compound & symmetry & case & method & formation enthalpy [eV] \\
\hline
In2Ga8P5Sb5 & Cm, no. 8 & neutral P_In (next to 2 P and 2 Sb), 40 atoms per supercell, pure elements as reference & r2SCAN & 2.00 \\